Calculated properties

DFT (PBEsol) gives silicon(IV) oxide in P6$_2$22, hexagonal (+0.75% [1$\bar{1}$00] uniaxial strain) a unit-cell parameter a of 5.113 angstrom, a c lattice constant of 5.545 angstrom, a ρ of 2.394 g/cm^3, a mean distance to the closest neighbouring atom of 1.618 angstrom, a shortest Si–neighbor distance in the first coordination shell of 1.617 angstrom and a longest Si–neighbour distance in the first coordination sphere of 1.618 angstrom. In experiments on unstrained SiO2 (β-quartz, P6222), a = 5.01, c = 5.47 Å (high-temperature phase) and the density is 2.53 g/cm³ (high-temperature form).